Calculated properties

MoRu2Zn (Fm-3m); r2SCAN; ρ_calc: 10.78 g cm⁻³; energy relative to competing phases: -26 meV per atom; cohesive energy Ec: 5.04 eV per atom; density of states at the Fermi energy: 0.19 per eV per atom
B4 zinc oxide; r2SCAN; ρ_calc: 5.70 g cm⁻³; energy relative to competing phases: -968 meV per atom; vs experimental value: density = 5.68 g/cm³ (hexagonal (6mm), single crystal)
S₂I (Pban); r2SCAN+D4; ρ_calc: 2.61 g cm⁻³
scheelite LiErF₄; r2SCAN; ρ_calc: 5.99 g cm⁻³; energy relative to competing phases: -16 meV per atom; vs experimental value: density = 5.86 g/cm³ (scheelite, from lattice constants)
Cs₂MnCrCl₆ (I4/mmm); r2SCAN+U+rVV10; ρ_calc: 3.68 g cm⁻³; energy relative to competing phases: 13 meV per atom
V(HF₂)F₂ (C2/c); r2SCAN; ρ_calc: 2.84 g cm⁻³; cohesive energy Ec: 4.44 eV per atom
V₃AsN (Cmcm); PBE; ρ_calc: 6.69 g cm⁻³; energy relative to competing phases: 38 meV per atom; cohesive energy Ec: 5.64 eV per atom; density of states at the Fermi energy: 0.96 per eV per atom
W₅Si₃ (pentatungsten trisilicide) (I4/mcm); r2SCAN; ρ_calc: 14.59 g cm⁻³; energy relative to competing phases: 18 meV per atom; cohesive energy Ec: 6.89 eV per atom; density of states at the Fermi energy: 0.46 per eV per atom; vs experimental value: density = 14.5 g/cm³
Y₂AlSi₂ (Immm); r2SCAN; ρ_calc: 4.26 g cm⁻³; energy relative to competing phases: -6 meV per atom; cohesive energy Ec: 5.01 eV per atom; density of states at the Fermi energy: 0.46 per eV per atom
CoMnF₆ (C2); r2SCAN+U; ρ_calc: 3.87 g cm⁻³; energy relative to competing phases: 36 meV per atom
VMnFe₂ (Fm-3m); PBE; ρ_calc: 7.73 g cm⁻³; cohesive energy Ec: 4.84 eV per atom; density of states at the Fermi energy: 0.94 per eV per atom
BI₃ (boron triiodide) (P6₃/m); r2SCAN+D4; ρ_calc: 4.09 g cm⁻³; vs experimental value: density = 3.96 g/cm³ (298 K)